DFT results

We ran PBEsol on Ag on the Mo site at the (112)[1-10] symmetric tilt grain boundary in C11b MoSi2 (A = 0.82 nm² per solute) (remark: not checked against measurements) and found that its energy change on moving the solute from a substitutional site in bulk MoSi2 to the most stable segregation site is -0.78 eV.